compound & space group & case & method & remark & result \\
\hline
orthorhombic Ga7P6As & #44 & uniaxially strained by -1% along [100] & LDA & - & hole effective mass (harmonic mean over directions) 0.187 m_0 \\
monoclinic W3MoS4Se4 & #6 & uniaxial strain ∥ [010]: +1.5%, transverse dimensions constant & r2SCAN+rVV10 & - & hole effective mass (harmonic mean over directions) 0.711 m_0 \\
rhombohedral ordered In0.5Al0.5Sb & #160 & uniaxially strained by -2% along [0001] & PBE & - & hole effective mass (harmonic mean over directions) 0.062 m_0; elastic strain energy 3.223 meV atom⁻¹; axial stress under uniaxial loading (tensile positive) -1.501 GPa \\
CsMgBiH6 & P3m1 & - & PBEsol & - & hole effective mass (harmonic mean over directions) 1.588 m_0 \\
tetragonal CdTeMoO6 & #113 & -2.4% equibiaxial strain in (001) & rev-vdW-DF2 & - & hole effective mass (harmonic mean over directions) 1.820 m_0; elastic strain energy 9.797 meV atom⁻¹; average in-plane normal stress (+ tensile, − compressive) -4.549 GPa \\
monoclinic PbCdTe2 & #8 & - & PBE & - & hole effective mass (harmonic mean over directions) 0.496 m_0 \\
Na2Li2OSe & R3m & - & r²SCAN & doubtful & hole effective mass (harmonic mean over directions) 0.773 m_0 \\
Cd5S4Se & R3m & - & PBE & - & hole effective mass (harmonic mean over directions) 0.321 m_0 \\